Relaxed structures from a DFT study of P substituting for Al at the coincidence interface of RuAl(110) with Ti(0001)

They can include metastable forms and reference structures, such as a clean host or a free molecule. Learned potentials proposed many of the starting structures, and made any amorphous part.

A periodic cell (Al59PRu60Ti72), relaxed in r2SCAN with the first 38 atoms held:
192
Lattice="8.9482 4.2182 0 -2.9827 12.6547 0 -0.1492 -0.9537 22.2344" pbc="T T T"
Ti 2.856 1.254 19.24
Ti 2.778 13.701 19.25
Ti -0.05 1.439 19.283
Ti -1.22 3.969 19.327
Ti 4.975 8.47 19.323
Ti 6.72 10.925 19.283
Ti 3.974 11.203 19.319
Ti 5.659 13.474 19.33
Ti 6.041 5.853 19.366
Ti 3.259 6.085 19.406
Ti 0.498 6.358 19.377
Ti 2.273 8.807 19.404
Ti -0.477 9.043 19.405
Ti 7.348 3.346 19.546
Ti 4.458 3.516 19.536
Ti 1.592 3.727 19.467
Ti 1.17 11.446 19.471
Ti -1.696 11.624 19.53
Ru 5.856 7.551 21.419
Ru 5.816 11.782 21.43
Ru -0.094 3.385 21.458
Ru 2.894 3.369 21.535
Ru -0.136 7.584 21.454
Ru 2.866 7.565 21.456
Ru -0.166 11.747 21.544
Ru 2.815 11.728 21.479
Ru -0.139 -0.886 21.566
Ru 5.859 3.344 21.566
Al 1.38 1.241 21.705
Al 4.337 1.221 21.696
Al -1.605 5.46 21.748
Al 4.301 13.88 21.736
Al 4.407 5.44 21.793
Al 7.379 5.45 21.752
Al 1.424 5.458 21.792
Al -1.681 9.682 21.786
Al 1.304 9.677 21.804
Al 4.324 9.673 21.759
Ru 0.042 2.203 1.522
Ru 3.01 2.193 1.506
Al 1.529 4.306 1.515
Al 4.511 4.3 1.54
Al 7.486 4.301 1.55
Ru 0.03 6.413 1.541
Ru 6.016 6.419 1.549
Al -1.479 8.517 1.497
Al 1.517 8.52 1.505
Al 4.512 8.523 1.495
Al 7.499 8.526 1.494
Ru 5.993 10.629 1.533
Al -1.474 12.739 1.542
Al 1.507 12.734 1.519
Al 4.486 12.732 1.496
Ru 2.994 14.837 1.516
Ru 5.966 14.839 1.542
Ru 3.028 6.413 1.561
Ru 0.004 10.626 1.564
Ru 3.006 10.628 1.554
Ru 0.031 0.087 3.642
Al 1.53 2.197 3.65
Al 4.503 2.196 3.648
Ru 0.039 4.31 3.622
Ru 3.017 4.307 3.63
Ru 5.999 4.306 3.638
Ru 0.027 8.524 3.616
Ru 3.019 8.527 3.615
Ru 6.005 8.532 3.613
Ru 0.026 12.74 3.635
Ru 3.008 12.739 3.623
Ru 5.991 12.741 3.615
Al -1.456 6.417 3.668
Al 1.525 6.419 3.67
Al 4.517 6.419 3.673
Al 7.5 6.419 3.66
Al -1.475 10.633 3.676
Al 1.519 10.632 3.674
Al 4.509 10.634 3.672
Al 4.492 14.851 3.66
Al 1.54 4.316 5.734
Al 4.507 4.317 5.739
Al -1.457 8.539 5.721
Al 1.528 8.538 5.718
Al 4.52 8.54 5.716
Al 7.508 8.537 5.719
Al 1.512 12.751 5.737
Al 4.513 12.754 5.718
Ru 0.036 2.199 5.759
Ru 3.024 2.198 5.756
Al 7.494 4.316 5.754
Ru 0.043 6.429 5.777
Ru 3.021 6.43 5.771
Ru 6.006 6.428 5.765
Ru 0.037 10.647 5.777
Ru 3.019 10.648 5.777
Ru 6.01 10.65 5.778
Al -1.464 12.748 5.759
Ru 3.015 14.863 5.765
Ru 5.989 14.868 5.774
Al 1.535 2.26 7.797
Al 7.508 6.423 7.848
Ru 3.027 8.545 7.833
Ru 6.032 8.547 7.833
Al -1.462 10.604 7.838
Ru 3.022 12.763 7.831
Al 4.502 2.203 7.856
Ru 0.063 4.33 7.859
Ru 3.043 4.327 7.889
Ru 5.999 4.319 7.87
Al -1.436 6.436 7.899
Al 1.547 6.431 7.895
Al 4.524 6.439 7.869
Ru 0.041 8.535 7.853
Al 4.519 10.648 7.89
Al 1.525 10.657 7.888
Ru -0.031 12.747 7.943
Ru 6.003 12.759 7.861
Al 4.513 14.879 7.882
Ru 0.076 0.093 7.974
Al 4.572 8.538 9.817
Al 1.559 8.554 9.85
Al 1.565 12.766 9.829
Al 1.576 4.314 9.903
Al 4.515 4.326 9.94
Al 7.382 4.335 9.914
Al 7.572 8.527 9.851
Al -1.449 8.553 9.889
P -1.499 12.843 9.854
Al 4.502 12.781 9.858
Ru 2.974 2.141 10.043
Ru 0.074 2.168 10.039
Ru 3.065 6.484 10.13
Ru 6.044 6.478 10.069
Ru -0.008 10.728 10.148
Ru 2.999 14.84 10.096
Ru 0.073 6.446 10.184
Ru 3.024 10.643 10.164
Ru 6.02 10.633 10.178
Ru 6.048 14.966 10.182
Ti 4.389 2.004 12.087
Ti 1.496 2.174 12.116
Ti 7.56 6.539 12.088
Ti 4.676 6.723 12.128
Ti -0.231 12.327 12.112
Ti -0.021 -0.139 12.21
Ti 6.315 9.109 12.224
Ti 3.537 9.353 12.208
Ti 0.817 9.682 12.247
Ti 2.578 12.09 12.246
Ti 4.253 14.437 12.207
Ti 0.201 4.678 12.311
Ti 1.859 6.964 12.272
Ti -0.891 7.212 12.338
Ti -1.912 9.925 12.335
Ti 5.308 11.738 12.284
Ti 5.992 4.266 12.397
Ti 3.08 4.463 12.382
Ti 2.873 1.24 14.47
Ti 0.014 1.469 14.497
Ti 2.716 13.695 14.515
Ti 7.408 3.349 14.609
Ti 4.508 3.555 14.64
Ti 1.656 3.767 14.624
Ti -1.177 3.995 14.581
Ti 6.133 5.931 14.561
Ti 3.332 6.124 14.601
Ti 0.525 6.317 14.64
Ti 4.952 8.442 14.573
Ti 2.16 8.676 14.604
Ti -0.614 8.905 14.611
Ti 6.647 10.777 14.609
Ti 3.83 11.031 14.573
Ti 1.021 11.311 14.559
Ti -1.733 11.578 14.59
Ti 5.504 13.389 14.558
Ti 4.312 1.95 16.98
Ti 1.458 2.161 16.983
Ti 7.578 6.597 16.987
Ti 4.785 6.848 17.014
Ti -0.799 7.372 17.026
Ti 6.457 9.23 17.02
Ti 3.663 9.487 17.005
Ti 0.876 9.732 17.03
Ti -1.928 9.941 17.031
Ti 5.315 11.834 16.982
Ti 2.497 12.043 17.007
Ti -0.304 12.244 17.043
Ti 4.194 14.389 17.009
Ti -0.141 -0.201 17.08
Ti 5.97 4.239 17.111
Ti 3.138 4.487 17.117
Ti 0.324 4.744 17.082
Ti 1.995 7.119 17.057

A periodic cell (Al59PRu60Ti72), relaxed in r2SCAN with the first 38 atoms held:
192
Lattice="8.9482 4.2182 0 -2.9827 12.6547 0 -0.1492 -0.9537 22.2344" pbc="T T T"
Ti 2.856 1.254 19.24
Ti 2.778 13.701 19.25
Ti -0.05 1.439 19.283
Ti -1.22 3.969 19.327
Ti 4.975 8.47 19.323
Ti 6.72 10.925 19.283
Ti 3.974 11.203 19.319
Ti 5.659 13.474 19.33
Ti 6.041 5.853 19.366
Ti 3.259 6.085 19.406
Ti 0.498 6.358 19.377
Ti 2.273 8.807 19.404
Ti -0.477 9.043 19.405
Ti 7.348 3.346 19.546
Ti 4.458 3.516 19.536
Ti 1.592 3.727 19.467
Ti 1.17 11.446 19.471
Ti -1.696 11.624 19.53
Ru 5.856 7.551 21.419
Ru 5.816 11.782 21.43
Ru -0.094 3.385 21.458
Ru 2.894 3.369 21.535
Ru -0.136 7.584 21.454
Ru 2.866 7.565 21.456
Ru -0.166 11.747 21.544
Ru 2.815 11.728 21.479
Ru -0.139 -0.886 21.566
Ru 5.859 3.344 21.566
Al 1.38 1.241 21.705
Al 4.337 1.221 21.696
Al -1.605 5.46 21.748
Al 4.301 13.88 21.736
Al 4.407 5.44 21.793
Al 7.379 5.45 21.752
Al 1.424 5.458 21.792
Al -1.681 9.682 21.786
Al 1.304 9.677 21.804
Al 4.324 9.673 21.759
Ru 0.041 2.206 1.521
Ru 3.009 2.196 1.505
Al 1.529 4.308 1.515
Al 4.509 4.302 1.54
Al 7.482 4.303 1.546
Ru 0.03 6.415 1.54
Ru 6.015 6.421 1.547
Al -1.478 8.519 1.5
Al 1.515 8.522 1.506
Al 4.509 8.525 1.498
Al 7.498 8.528 1.494
Ru 5.993 10.631 1.532
Al -1.476 12.742 1.539
Al 1.508 12.736 1.515
Al 4.486 12.734 1.494
Ru 2.993 14.839 1.516
Ru 5.964 14.84 1.542
Ru 3.027 6.416 1.56
Ru 0.003 10.628 1.563
Ru 3.004 10.63 1.552
Ru 0.024 0.093 3.633
Al 1.528 2.204 3.648
Al 4.499 2.201 3.649
Ru 0.04 4.317 3.621
Ru 3.017 4.314 3.633
Ru 5.995 4.31 3.637
Ru 0.026 8.528 3.621
Ru 3.014 8.531 3.619
Ru 6.006 8.535 3.613
Ru 0.025 12.745 3.626
Ru 3.009 12.743 3.619
Ru 5.989 12.744 3.616
Al -1.461 6.423 3.664
Al 1.524 6.425 3.669
Al 4.519 6.425 3.667
Al 7.502 6.425 3.659
Al -1.482 10.636 3.67
Al 1.514 10.635 3.674
Al 4.511 10.635 3.667
Al 4.49 14.854 3.661
Al 1.536 4.331 5.74
Al 4.51 4.325 5.749
Al 7.483 4.321 5.744
Al -1.462 8.541 5.733
Al 1.523 8.545 5.744
Al 4.52 8.543 5.721
Al 7.513 8.546 5.72
Al -1.473 12.757 5.726
Al 1.515 12.752 5.716
Al 4.504 12.753 5.722
Ru 0.04 2.219 5.759
Ru 3.016 2.218 5.757
Ru 0.034 6.447 5.771
Ru 3.03 6.446 5.764
Ru 6.009 6.436 5.761
Ru 0.014 10.639 5.768
Ru 3.024 10.639 5.765
Ru 6.008 10.652 5.778
Ru 3.01 14.865 5.764
Ru 5.987 14.862 5.773
Al 1.524 2.23 7.847
Al 1.542 6.412 7.823
Al 7.506 6.438 7.849
Ru 6.04 8.559 7.831
Al 1.518 10.695 7.815
Ru 0.008 12.767 7.835
Ru 3.005 12.76 7.835
Ru 0.021 0.101 7.867
Al 4.503 2.22 7.858
Ru 0.059 4.349 7.875
Ru 3.035 4.341 7.893
Ru 5.998 4.324 7.889
Al 4.533 6.45 7.856
Al -1.427 6.461 7.901
Ru 0.074 8.565 7.943
Ru 2.999 8.551 7.914
Al -1.477 10.646 7.889
Al 4.511 10.647 7.886
Ru 5.995 12.757 7.861
Al 4.5 14.869 7.884
P 1.584 8.53 9.755
Al 4.662 8.54 9.843
Al 4.428 12.725 9.849
Al 1.47 12.756 9.828
Al 7.477 4.323 9.912
Al 1.566 4.388 9.922
Al 4.514 4.353 9.942
Al -1.536 8.557 9.908
Al 7.585 8.581 9.883
Al -1.498 12.764 9.864
Ru 0.049 2.242 10.06
Ru 2.996 2.22 10.056
Ru 6.05 6.458 10.069
Ru 0.144 6.614 10.147
Ru 3.061 6.566 10.079
Ru 2.947 10.521 10.126
Ru 0.044 10.63 10.129
Ru 2.984 14.832 10.101
Ru 6.024 10.635 10.186
Ru 5.969 14.85 10.197
Ti 4.388 1.984 12.08
Ti 1.51 2.164 12.068
Ti 7.563 6.55 12.086
Ti 4.678 6.709 12.122
Ti 0.839 9.551 12.115
Ti 1.86 6.949 12.208
Ti 3.586 9.372 12.228
Ti 2.58 12.054 12.223
Ti -0.199 12.274 12.232
Ti 4.257 14.421 12.186
Ti -0.043 -0.142 12.323
Ti -0.936 7.139 12.319
Ti 6.304 9.098 12.271
Ti -1.878 9.969 12.336
Ti 5.347 11.807 12.271
Ti 5.999 4.26 12.376
Ti 3.085 4.45 12.39
Ti 0.222 4.66 12.362
Ti 2.878 1.241 14.493
Ti 0.029 1.492 14.522
Ti 6.143 5.921 14.548
Ti 1.05 11.245 14.532
Ti 2.705 13.663 14.5
Ti 7.382 3.345 14.633
Ti 4.525 3.554 14.641
Ti 1.673 3.763 14.648
Ti -1.175 4.005 14.605
Ti 3.331 6.123 14.581
Ti 0.538 6.329 14.62
Ti 4.962 8.427 14.609
Ti 2.172 8.672 14.572
Ti -0.591 8.905 14.569
Ti 6.646 10.782 14.614
Ti 3.865 11.048 14.569
Ti 5.528 13.409 14.561
Ti -1.736 11.572 14.654
Ti 4.32 1.952 16.98
Ti 1.46 2.15 16.982
Ti 7.577 6.595 16.986
Ti 4.785 6.839 17.015
Ti 2.003 7.115 17.042
Ti -0.793 7.371 17.018
Ti 6.457 9.23 17.033
Ti 3.661 9.488 17.004
Ti 0.874 9.719 17.012
Ti -1.919 9.928 17.038
Ti 5.316 11.832 16.986
Ti 2.496 12.035 17.004
Ti 4.197 14.379 17
Ti -0.141 -0.205 17.096
Ti 5.972 4.237 17.117
Ti 3.142 4.485 17.119
Ti 0.329 4.743 17.087
Ti -0.289 12.238 17.056

A periodic cell (Al59PRu60Ti72), relaxed in r2SCAN with the first 38 atoms held:
192
Lattice="8.9482 4.2182 0 -2.9827 12.6547 0 -0.1492 -0.9537 22.2344" pbc="T T T"
Ti 2.856 1.254 19.24
Ti 2.778 13.701 19.25
Ti -0.05 1.439 19.283
Ti -1.22 3.969 19.327
Ti 4.975 8.47 19.323
Ti 6.72 10.925 19.283
Ti 3.974 11.203 19.319
Ti 5.659 13.474 19.33
Ti 6.041 5.853 19.366
Ti 3.259 6.085 19.406
Ti 0.498 6.358 19.377
Ti 2.273 8.807 19.404
Ti -0.477 9.043 19.405
Ti 7.348 3.346 19.546
Ti 4.458 3.516 19.536
Ti 1.592 3.727 19.467
Ti 1.17 11.446 19.471
Ti -1.696 11.624 19.53
Ru 5.856 7.551 21.419
Ru 5.816 11.782 21.43
Ru -0.094 3.385 21.458
Ru 2.894 3.369 21.535
Ru -0.136 7.584 21.454
Ru 2.866 7.565 21.456
Ru -0.166 11.747 21.544
Ru 2.815 11.728 21.479
Ru -0.139 -0.886 21.566
Ru 5.859 3.344 21.566
Al 1.38 1.241 21.705
Al 4.337 1.221 21.696
Al -1.605 5.46 21.748
Al 4.301 13.88 21.736
Al 4.407 5.44 21.793
Al 7.379 5.45 21.752
Al 1.424 5.458 21.792
Al -1.681 9.682 21.786
Al 1.304 9.677 21.804
Al 4.324 9.673 21.759
Ru 0.037 2.195 1.522
Ru 3.006 2.185 1.505
Al 1.522 4.298 1.509
Al 4.506 4.291 1.538
Al 7.482 4.292 1.544
Ru 0.025 6.405 1.541
Ru 6.012 6.409 1.548
Al -1.485 8.508 1.499
Al 1.512 8.512 1.506
Al 4.504 8.515 1.497
Al 7.494 8.518 1.494
Ru 5.989 10.617 1.534
Al -1.483 12.73 1.538
Al 1.502 12.725 1.517
Al 4.484 12.723 1.49
Ru 2.989 14.828 1.515
Ru 5.962 14.828 1.541
Ru 3.024 6.404 1.561
Ru -0.001 10.616 1.563
Ru 3 10.618 1.553
Ru 0.018 0.07 3.638
Al 1.521 2.181 3.648
Ru 0.033 4.294 3.619
Ru 3.002 4.285 3.626
Ru 5.995 4.284 3.632
Ru 0.017 8.508 3.617
Ru 3.007 8.51 3.619
Ru 5.996 8.512 3.613
Ru 0.011 12.729 3.626
Ru 3.006 12.729 3.617
Ru 5.977 12.722 3.617
Al 4.491 2.18 3.651
Al -1.466 6.4 3.669
Al 1.517 6.403 3.671
Al 4.507 6.402 3.672
Al 7.49 6.402 3.659
Al -1.482 10.614 3.671
Al 1.507 10.615 3.675
Al 4.496 10.614 3.671
Al 4.483 14.834 3.66
Ru 0.029 2.181 5.747
Al 1.536 4.287 5.737
Al 4.502 4.34 5.689
Al -1.474 8.507 5.721
Al 1.512 8.516 5.721
Al 4.501 8.509 5.715
Al 7.499 8.515 5.714
Al -1.474 12.73 5.742
Al 1.501 12.68 5.667
Al 4.48 12.734 5.729
Ru 3.046 2.185 5.805
Al 7.468 4.285 5.754
Ru 0.034 6.404 5.777
Ru 3.006 6.4 5.782
Ru 5.998 6.4 5.772
Ru 0.009 10.618 5.785
Ru 3.006 10.624 5.785
Ru 5.988 10.622 5.776
Ru 2.962 14.842 5.803
Ru 5.979 14.835 5.759
P 4.488 2.185 7.726
Al 1.444 2.179 7.841
Ru 0.058 4.301 7.846
Al 7.48 6.381 7.846
Ru 3.007 8.51 7.838
Ru 6.01 8.507 7.819
Ru 5.976 12.718 7.842
Ru 2.917 12.834 7.835
Ru 0.008 0.061 7.88
Ru 3.085 4.192 7.882
Ru 5.936 4.188 7.897
Al -1.455 6.399 7.887
Al 1.542 6.388 7.896
Al 4.506 6.378 7.876
Ru 0.021 8.51 7.854
Al -1.468 10.625 7.886
Al 1.504 10.634 7.894
Al 4.481 10.629 7.883
Ru 0.05 12.814 7.851
Al 4.56 14.83 7.867
Al 4.558 8.496 9.81
Al 7.541 8.493 9.826
Al 4.416 12.719 9.811
Al 1.581 4.288 9.876
Al 7.459 4.27 9.928
Al -1.493 8.486 9.864
Al 1.527 8.502 9.864
Al -1.502 12.719 9.88
Al 1.443 12.686 9.897
Ru 3.017 2.171 10.003
Al 4.516 4.346 10.001
Ru 2.933 14.808 10.02
Ru 0.039 2.189 10.054
Ru 3.045 6.45 10.135
Ru 6.037 6.429 10.067
Ru 5.952 14.777 10.135
Ru 0.045 6.377 10.189
Ru -0.01 10.601 10.182
Ru 2.996 10.61 10.159
Ru 5.987 10.592 10.155
Ti 1.521 2.198 12.043
Ti 4.402 2.043 12.054
Ti 7.575 6.578 12.098
Ti 4.711 6.746 12.15
Ti 4.29 14.505 12.076
Ti 6.369 9.168 12.208
Ti 3.63 9.408 12.216
Ti 5.403 11.875 12.215
Ti 2.648 12.13 12.244
Ti 0.218 4.731 12.265
Ti 1.92 7.015 12.317
Ti -0.814 7.307 12.325
Ti 0.93 9.768 12.301
Ti -1.83 10.036 12.28
Ti -0.155 12.363 12.284
Ti -0.034 -0.104 12.351
Ti 6.005 4.294 12.4
Ti 3.084 4.507 12.384
Ti 2.897 1.312 14.495
Ti 0.057 1.526 14.524
Ti 5.543 13.462 14.515
Ti 2.747 13.734 14.486
Ti 7.403 3.373 14.637
Ti 4.528 3.596 14.649
Ti 1.67 3.815 14.619
Ti -1.143 4.045 14.582
Ti 6.182 5.953 14.563
Ti 3.374 6.155 14.617
Ti 0.555 6.358 14.639
Ti 5.004 8.463 14.576
Ti 2.211 8.712 14.619
Ti -0.581 8.969 14.591
Ti 6.674 10.833 14.584
Ti 3.892 11.079 14.554
Ti 1.092 11.353 14.613
Ti -1.696 11.601 14.642
Ti 4.336 1.959 16.975
Ti 1.473 2.181 16.981
Ti 7.59 6.618 16.986
Ti 4.802 6.864 17.018
Ti -0.784 7.389 17.02
Ti 6.473 9.255 17.014
Ti 3.68 9.509 16.998
Ti 0.885 9.744 17.039
Ti -1.918 9.952 17.033
Ti 5.334 11.854 16.973
Ti 2.52 12.057 17.012
Ti 4.206 14.396 16.99
Ti -0.132 -0.186 17.098
Ti 5.978 4.257 17.116
Ti 3.146 4.496 17.121
Ti 0.338 4.761 17.078
Ti 2.01 7.133 17.065
Ti -0.291 12.26 17.066

A periodic cell (Al59PRu60Ti72), relaxed in r2SCAN with the first 38 atoms held:
192
Lattice="8.9482 4.2182 0 -2.9827 12.6547 0 -0.1492 -0.9537 22.2344" pbc="T T T"
Ti 2.856 1.254 19.24
Ti 2.778 13.701 19.25
Ti -0.05 1.439 19.283
Ti -1.22 3.969 19.327
Ti 4.975 8.47 19.323
Ti 6.72 10.925 19.283
Ti 3.974 11.203 19.319
Ti 5.659 13.474 19.33
Ti 6.041 5.853 19.366
Ti 3.259 6.085 19.406
Ti 0.498 6.358 19.377
Ti 2.273 8.807 19.404
Ti -0.477 9.043 19.405
Ti 7.348 3.346 19.546
Ti 4.458 3.516 19.536
Ti 1.592 3.727 19.467
Ti 1.17 11.446 19.471
Ti -1.696 11.624 19.53
Ru 5.856 7.551 21.419
Ru 5.816 11.782 21.43
Ru -0.094 3.385 21.458
Ru 2.894 3.369 21.535
Ru -0.136 7.584 21.454
Ru 2.866 7.565 21.456
Ru -0.166 11.747 21.544
Ru 2.815 11.728 21.479
Ru -0.139 -0.886 21.566
Ru 5.859 3.344 21.566
Al 1.38 1.241 21.705
Al 4.337 1.221 21.696
Al -1.605 5.46 21.748
Al 4.301 13.88 21.736
Al 4.407 5.44 21.793
Al 7.379 5.45 21.752
Al 1.424 5.458 21.792
Al -1.681 9.682 21.786
Al 1.304 9.677 21.804
Al 4.324 9.673 21.759
Ru 0.033 2.183 1.523
Ru 3.001 2.173 1.505
Al 1.52 4.287 1.513
Al 4.501 4.28 1.537
Al 7.475 4.282 1.548
Ru 0.021 6.392 1.54
Ru 6.007 6.399 1.549
Al -1.489 8.498 1.5
Al 1.504 8.502 1.508
Al 4.498 8.505 1.496
Al 7.487 8.507 1.492
Ru 5.983 10.608 1.533
Al -1.484 12.72 1.542
Al 1.497 12.716 1.52
Al 4.478 12.713 1.5
Ru 2.985 14.817 1.515
Ru 5.958 14.818 1.541
Ru 3.02 6.394 1.561
Ru -0.005 10.604 1.563
Ru 2.995 10.607 1.552
Ru 0.01 0.05 3.638
Al 1.511 2.162 3.649
Al 4.48 2.159 3.646
Ru 0.02 4.275 3.617
Ru 3.002 4.272 3.628
Ru 5.98 4.27 3.636
Ru 0.006 8.486 3.624
Ru 2.995 8.49 3.62
Ru 5.984 8.495 3.611
Ru 0.006 12.701 3.632
Ru 2.989 12.703 3.623
Ru 5.973 12.702 3.622
Al -1.476 6.381 3.666
Al 1.511 6.382 3.667
Al 4.499 6.383 3.674
Al 7.482 6.382 3.663
Al -1.494 10.592 3.674
Al 1.499 10.593 3.675
Al 4.481 10.597 3.667
Al 4.473 14.812 3.657
Al 1.518 4.268 5.722
Al 4.491 4.267 5.741
Al 7.465 4.262 5.748
Al 1.494 8.483 5.741
Al 4.487 8.488 5.719
Al 7.477 8.49 5.711
Al -1.493 12.693 5.744
Al 1.48 12.694 5.724
Al 4.475 12.698 5.729
Ru 0.015 2.154 5.759
Ru 2.99 2.152 5.757
Ru 0.026 6.384 5.77
Ru 2.999 6.381 5.775
Ru 5.981 6.378 5.767
Al -1.484 8.478 5.753
Ru 0.005 10.574 5.776
Ru 2.984 10.588 5.782
Ru 5.967 10.602 5.765
Ru 2.982 14.808 5.756
Ru 5.96 14.796 5.766
Al 1.507 2.137 7.848
Al 4.471 2.148 7.847
Ru 0.038 4.254 7.831
Al -1.478 6.322 7.813
Ru 5.982 8.475 7.829
Al -1.5 10.611 7.828
Ru 2.952 12.68 7.832
Ru -0.007 0.029 7.892
Ru 3.007 4.267 7.867
Ru 5.979 4.262 7.886
Al 1.516 6.377 7.893
Al 4.489 6.369 7.887
Al 7.473 6.365 7.859
Ru 2.989 8.482 7.86
Al 1.47 10.557 7.903
Al 4.481 10.588 7.889
Ru -0.012 12.673 7.875
Ru 5.994 12.686 7.929
Al 4.458 14.791 7.851
Ru -0.046 8.458 7.97
P -1.569 8.48 9.802
Al 4.554 8.495 9.843
Al 7.523 8.465 9.819
Al 4.332 12.691 9.84
Al 7.46 4.241 9.94
Al 1.546 4.255 9.864
Al 4.503 4.262 9.911
Al 1.576 8.449 9.918
Al -1.517 12.64 9.917
Al 1.414 12.662 9.877
Ru 2.979 2.136 10.06
Ru 0.034 2.156 10.061
Ru -0.02 6.37 10.127
Ru 6.013 6.411 10.103
Ru 6.032 10.662 10.114
Ru 5.93 14.695 10.069
Ru 2.944 14.79 10.064
Ru 3.026 6.381 10.194
Ru -0.082 10.417 10.163
Ru 2.963 10.588 10.193
Ti 4.407 2.053 12.086
Ti 1.517 2.224 12.077
Ti 7.594 6.608 12.097
Ti -0.716 7.52 12.128
Ti 4.319 14.545 12.098
Ti 0.261 4.801 12.242
Ti 4.753 6.82 12.211
Ti 6.459 9.231 12.211
Ti -1.79 10.063 12.161
Ti 5.436 11.925 12.207
Ti 3.105 4.559 12.338
Ti 3.724 9.497 12.263
Ti 1.034 9.889 12.328
Ti 2.708 12.205 12.257
Ti -0.143 12.392 12.338
Ti -0.041 -0.082 12.381
Ti 6.001 4.33 12.386
Ti 1.984 7.093 12.375
Ti 2.905 1.352 14.521
Ti 0.082 1.559 14.536
Ti -0.546 9.028 14.539
Ti 6.745 10.906 14.519
Ti 5.59 13.525 14.496
Ti 2.783 13.781 14.508
Ti 4.534 3.644 14.646
Ti 1.702 3.877 14.601
Ti -1.106 4.056 14.576
Ti 6.214 5.984 14.569
Ti 3.399 6.186 14.633
Ti 0.535 6.421 14.598
Ti 5.048 8.514 14.59
Ti 2.259 8.777 14.634
Ti 3.938 11.137 14.561
Ti 1.146 11.431 14.64
Ti -1.671 11.611 14.623
Ti 7.398 3.415 14.653
Ti 4.351 1.977 16.976
Ti 1.48 2.213 16.983
Ti 7.597 6.632 16.993
Ti 4.815 6.885 17.023
Ti -0.773 7.412 16.994
Ti 6.493 9.283 17.005
Ti 3.692 9.526 17.008
Ti 0.895 9.764 17.047
Ti -1.903 9.968 17.02
Ti 5.356 11.868 16.97
Ti 2.535 12.074 17.019
Ti 4.224 14.409 16.999
Ti -0.118 -0.171 17.096
Ti 5.983 4.272 17.118
Ti 3.157 4.509 17.12
Ti 0.353 4.787 17.071
Ti 2.015 7.149 17.067
Ti -0.285 12.277 17.073
